HSE gives Cl at an interstitial site in ZnSe (zinc monoselenide) (atoms exchanged with reservoirs of the pure elements) (remark: a lower state may be missing; not checked against measurements) a formation energy for EF in the middle of the band gap of 1.99 eV, an equilibrium charge state for a mid-gap Fermi level of 1 e, a defect formation energy ΔHD,q (q = +1, EF = EV) of 0.78 eV and a defect formation energy ΔHD,q (q = -1, EF = EV) of 3.45 eV. r2SCAN+rVV10 predicts that polar orthorhombic (Pca21) HfO2 with Fe on 18.8% of the cation sites and compensating vacancies on 4.69% of the O sites (fully relaxed Hf26Fe6O61 supercell, one special quasi-random structure) (remark: not checked against measurements) has a lattice parameter a of 5.183 Å, a b-axis lattice constant of 5.000 Å and a lattice constant c of 5.029 Å. ωB97X-D3(BJ) predicts that gaseous Mo(CH3O)Cl4 has an electric dipole moment of 4.65 D. DD-r2SCAN predicts that a Sn atom occupying a Si lattice site in orthorhombic Si2N2O (disilicon dinitride oxide) (space group #36) (μ_tot(q = 0) = 0 μB, μ_tot(q = -1) = 1 μB) (remark: one charge is never the lowest (negative U); one vibration describes it poorly; such values missed their lab check) has a Huang–Rhys factor S for relaxation in charge state 0 from the geometry of charge state -1 of 68, an effective harmonic phonon energy of the q = 0 potential energy curve in the 0/-1 configuration coordinate diagram of 25 meV, a Huang–Rhys factor S for relaxation in charge state -1 from the geometry of charge state 0 of 51, an effective harmonic phonon energy of the q = -1 potential energy curve in the 0/-1 configuration coordinate diagram of 31 meV and a PL band width W(0 K) for hole capture by the -1 state of 0.63 eV.